Formula & Symmetry & Case & Theory & Remark & Result \\
\hline
γ-K$_{2}$CO$_{3}$ & - & neutral potassium vacancy defect (12-fold site), supercell of 24 atoms & DFT (PBEsol) & - & calculated widest gap near the Fermi level 4.041 eV; calculated gap between filled and empty levels 0.000 eV \\
Sn$_{3}$Pb$_{5}$Te$_{8}$ & Cmmm & germanium substituting for lead (site 3 of 3), 1 in every 10 substituted & r2SCAN meta-GGA & doubtful: the cells may differ in a second way, such as a distortion that only some of them made, so their differences needn't come from the stated change & substitution energy 1.13 eV \\
Pt$_{3}$SnSe$_{8}$ & C2/m & antimony substituting for platinum (site 1 of 2), 1 in every 6 substituted & r2SCAN+rVV10 & doubtful: it includes the strain energy of another functional's geometry & substitution energy 1.04 eV \\
Ir & - & - & r2SCAN meta-GGA & - & density of states within about 0.4 eV of the Fermi level 0.901 states/eV per atom \\